Calculated properties

## methylated amorphous SiO2 (a model of SiOCH), with 2.8 Si-CH3 and 1.4 OH per nm², reaction OH* + pyrrole → NC4H4* + H2O, 1.45 nm² cell
r2SCAN+rVV10 results
remark: this method missed its lab check on barriers; one patch of a glass that a learned potential made; the slab may have a lower form
activation barrier (from the adsorbed state): 2.01 eV
transition-state energy (relative to the separated reactants): 1.31 eV

## silicon (001)-2x1 passivated with chlorine except at the sites involved, reaction SnH4(g) → SnH3* + H* (dissociative adsorption) at the two atoms of one dimer (bare Si and bare Si), computational cell spanning 2.36 nm^2
HSE06-D3(BJ)//r2SCAN+rVV10 with a ωB97M-V cluster correction results
remark: r2SCAN+rVV10 missed its lab check on barriers
activation barrier (from the adsorbed state): 0.04 eV
transition-state energy (relative to the separated reactants): -0.92 eV
reverse barrier: 1.89 eV

## clean Si0.5Ge0.5(001)-2×1, reaction SiH4(g) → SiH3* + H* (dissociative adsorption) at the two atoms of one dimer (bare Si and bare Si), 2.46 nm² cell
HSE06-D3(BJ)//r2SCAN+rVV10 results
remark: r2SCAN+rVV10 missed its lab check on barriers; one random arrangement of the alloy
activation barrier (from the adsorbed state): 0.46 eV
transition-state energy (relative to the separated reactants): -0.17 eV
reverse barrier: 2.08 eV
overall barrier (largest rise from any state to a later one): 0.46 eV

## β-Si3N4(0001) terminated with 6.0 NH2/nm² and 6.0 NH/nm², etch step (*N)Si(OH)3 + H2O(g) → *NH + Si(OH)4(g) (H2O breaking the last Si-N back bond; once the site has reacted with 2 H2O), in-plane supercell area: 1.50 nm2
RPBE//r2SCAN+rVV10 results
remark: r2SCAN+rVV10 missed its lab check on barriers
activation barrier (from the adsorbed state): 1.81 eV
transition-state energy (relative to the separated reactants): 1.66 eV
reverse barrier (from the adsorbed products): 2.72 eV

## hydroxylated monoclinic HfO2(-111) surface with terminal and bridging OH densities of 2.3 and 2.3 nm⁻², respectively, reaction O-H* + SiMe3(OEt) → O-SiMe3* + EtOH (first ligand exchange), 1.31 nm² simulation cell
RPBE//r2SCAN+rVV10 results
remark: r2SCAN+rVV10 missed its lab check on barriers; a higher saddle may lie on the way; other bonds change too
activation barrier (from an intermediate): 0.56 eV
transition-state energy (relative to the separated reactants): 1.27 eV
reverse barrier (from an intermediate): 0.68 eV
overall barrier (largest rise from any state to a later one, desorption included): 1.38 eV